DFT results

Al_In-F complex near the a-HfO2/a-In2O3 interface, depth in a-In2O3 = 3.0 Å, relative to interface 1; HSE (remark: one site in one model; includes a wider rearrangement of the stack; not checked against measurements); E_bind (> 0 if bound) relative to interstitial F 5.8 Å into amorphous In2O3, EF at CBM (a-In2O3) 0.91 eV